DFT results

- AgNiS4 (P2/c, no. 13), point defect S(Ni)^{0}, 24-atom host supercell, chemical potentials taken from the elemental phases: PBEsol E_form 1.63 eV
- SnS(010) surface (P212121, no. 19), thickness t = 8.9 Å: GW (G0W0 from r2SCAN) computed band gap 2.09 eV; vs experiment: bulk SnS (phase not stated): band gap = 1.11 eV (77 K, optical absorption)
- Al3P2As (P3m1, no. 156): r2SCAN cell parameter a 3.917 angstrom, lattice constant c 9.596 angstrom
- NiMg2S3O (Amm2, no. 38): LDA heat of formation -1.34 eV per atom
- Au5Pd4(100) surface (I4/mmm, no. 139), thickness t = 12.8 Å: PBEsol (remark: doubtful) DOS near E_F (about ±0.2 eV) 0.801 states/eV per atom
- Ag3Au2 (R-3m, no. 166): r2SCAN mean atomic volume 17.4 A^3/atom
- Cu3CoTi4 (I4mm, no. 107): r2SCAN cell parameter a 4.314 angstrom, lattice constant c 11.90 angstrom
- CrCo2Zn2 (I4/mmm), neutral Zn vacancy, 25-atom cell: LDA DOS near E_F (about ±0.4 eV) 0.846 states/eV per atom
- Pb4Ru4YLa3Si4 (Cm, no. 8): PET-OMat-S (machine-learned potential) shear sound speed (polycrystalline) 1.859 km/s, Debye temperature derived from elastic moduli 220.7 K
- ordered Hf0.25Zr0.75Se2 (R-3m, no. 166): SevenNet-l3i5+D3(BJ) (machine-learned potential) mean atomic volume 25.1 A^3/atom
- CuRu3Y2 (R-3m, no. 166), point defect V(Ru)^{0}, 24-atom host supercell, chemical potentials taken from the elemental phases: PBEsol E_form 1.58 eV
- In4Au4Te3Se5 (P1, no. 1): DD-RSH-CAM computed band gap 2.34 eV